Calculated properties

crystal & symmetry & case & observed & method & remark & result \\
\hline
Cu$_{7}$InO$_{4}$ & C2/m, #12 & - & - & r²SCAN & - & directionally averaged hole effective mass (harmonic mean) 1.504 m_0 \\
PbO & - & 2D form & - & PBEsol & doubtful: two programs disagree under PBEsol & directionally averaged hole effective mass (harmonic mean) 0.556 m_0 \\
K$_{2}$GeBr$_{6}$ & P4/mnc, #128 & keeping the K$_{2}$SnBr$_{6}$ lattice & - & r²SCAN & doubtful & directionally averaged hole effective mass (harmonic mean) 1.385 m_0 \\
Sn$_{2}$GeSi$_{3}$N$_{8}$ & Pm, #6 & (010) biaxial strain, ε = -2% & - & LDA & - & directionally averaged hole effective mass (harmonic mean) 1.912 m_0 \\
Al$_{2}$GaAs$_{3}$ & I$\bar{4}$m2, #119 & - & - & PBE & - & directionally averaged hole effective mass (harmonic mean) 0.168 m_0; modulus of rigidity (Hill average) 39.99 GPa; E$_{Hill}$ 99.35 GPa; Poisson's ratio (Voigt–Reuss–Hill average) 0.242; H$_{V}$ (empirical estimate) 6.039 GPa \\
SnSi$_{7}$C$_{8}$ & P3m1, #156 & - & - & PBE & - & directionally averaged hole effective mass (harmonic mean) 0.621 m_0 \\
Al$_{4}$P$_{2}$AsSb & Pmm2, #25 & (010) biaxial strain, ε = -2% & - & PBEsol & doubtful: the gap is so narrow that the bands may be inverted & directionally averaged hole effective mass (harmonic mean) 0.358 m_0 \\
Zr$_{2}$BaO$_{5}$ & C2/m, #12 & - & - & PBE & - & directionally averaged hole effective mass (harmonic mean) 3.856 m_0 \\
SnPbO$_{2}$ & P4mm, #99 & ε_[001] = +2%, uniaxial & - & LDA (VWN) & - & directionally averaged hole effective mass (harmonic mean) 2.363 m_0 \\
KH$_{2}$PO$_{3}$Te & Cm, #8 & ε_[010] = +1.2%, uniaxial & - & SCAN & doubtful & directionally averaged hole effective mass (harmonic mean) 1.538 m_0 \\
AlGaSb$_{2}$ & Cm, #8 & +4.5% shear deformation between [100] and [010] & - & PBE & - & directionally averaged hole effective mass (harmonic mean) 0.072 m_0; strain-induced change in total energy 4.502 meV/atom; shear stress σ$_{s}$ 1.067 GPa \\
GaS & - & sheet, on the lattice of GaSe & - & rev-vdW-DF2 & doubtful & directionally averaged hole effective mass (harmonic mean) 1.760 m_0 \\
B$_{2}$PN & - & 2D form, -1.6% uniaxial strain along the shortest lattice vector & - & LAK & - & directionally averaged hole effective mass (harmonic mean) 0.288 m_0 \\
cubic perovskite LaAlO$_{3}$ & - & - & - & PBEsol & doubtful & directionally averaged hole effective mass (harmonic mean) 0.883 m_0 \\
GaScO$_{3}$ & R3c, #161 & - & - & PW91 & doubtful & directionally averaged hole effective mass (harmonic mean) 1.958 m_0 \\
MgBaNa$_{2}$PNO$_{8}$ & P3, #143 & - & - & GLLB-SC & doubtful & directionally averaged hole effective mass (harmonic mean) 3.882 m_0 \\
CdPbK$_{2}$Cl$_{6}$ & P4/mmm, #123 & - & - & PBEsol & - & directionally averaged hole effective mass (harmonic mean) 0.230 m_0 \\
Hf$_{2}$PbSnO$_{6}$ & Amm2, #38 & (010) biaxial strain, ε = +2% & - & r²SCAN & - & directionally averaged hole effective mass (harmonic mean) 0.663 m_0; mean biaxial stress (tension positive) 4.684 GPa \\
Ga4AlN5 & I-4m2 & -1.5% biaxial strain in the (100) plane & - & PBE & - & directionally averaged hole effective mass (harmonic mean) 0.434 m_0; strain-induced change in total energy 6.571 meV/atom; mean biaxial stress (tension positive) -6.033 GPa \\
InBAlN$_{3}$ & P2$_{1}$, #4 & - & - & r²SCAN & - & directionally averaged hole effective mass (harmonic mean) 0.953 m_0 \\
TiHfMgO$_{5}$ & Amm2, #38 & ε_[001] = -2.4%, uniaxial & - & PBEsol & - & directionally averaged hole effective mass (harmonic mean) 2.977 m_0; strain-induced change in total energy 4.605 meV/atom; axial stress under uniaxial loading (tensile positive) -4.774 GPa \\
InSc$_{3}$N$_{4}$ & C2/m, #12 & (001) biaxial strain, ε = -1.5% & - & revPBE & - & directionally averaged hole effective mass (harmonic mean) 0.620 m_0 \\
AlGaN$_{2}$ & Pmn2$_{1}$, #31 & - & - & GLLB-SC & - & directionally averaged hole effective mass (harmonic mean) 0.615 m_0 \\
GaScAs$_{2}$ & P3m1, #156 & - & - & PBEsol & - & directionally averaged hole effective mass (harmonic mean) 0.192 m_0 \\
Sc2F3Cl3 & P-6m2 & on the lattice of Lu2F3Cl3 & - & r²SCAN+rVV10 & - & directionally averaged hole effective mass (harmonic mean) 2.568 m_0 \\
Sr2PbHf3O9 & P4/mmm & - & - & PBE & - & directionally averaged hole effective mass (harmonic mean) 1.652 m_0 \\
TiZrPb$_{2}$O$_{6}$ & Imm2, #44 & - & - & LDA+U & - & directionally averaged hole effective mass (harmonic mean) 0.477 m_0 \\
Al$_{3}$PAs$_{2}$ & Imm2, #44 & - & - & PW91 & - & directionally averaged hole effective mass (harmonic mean) 0.281 m_0 \\
Al$_{3}$As$_{2}$Sb & P3m1, #156 & - & - & LDA & - & directionally averaged hole effective mass (harmonic mean) 0.213 m_0 \\
AlIn$_{2}$N$_{3}$ & Cmc2$_{1}$, #36 & (100) biaxial strain, ε = -2.4% & - & revPBE+D3(BJ) & - & directionally averaged hole effective mass (harmonic mean) 0.447 m_0; strain-induced change in total energy 12.31 meV/atom; mean biaxial stress (tension positive) -5.910 GPa \\
Al$_{5}$GaAs$_{6}$ & Pmm2, #25 & ε_[010] = +1%, uniaxial & - & LDA & - & directionally averaged hole effective mass (harmonic mean) 0.196 m_0 \\
NaCrSe2 & C2/m & - & NaCrSe2 (R-3m): ordered moment = 2.36 μB (for Cr, powder neutron diffraction) & r²SCAN & not the ground state & directionally averaged hole effective mass (harmonic mean) 0.464 m_0; highest spin magnetic moment among all atomic sites 3.075 μB \\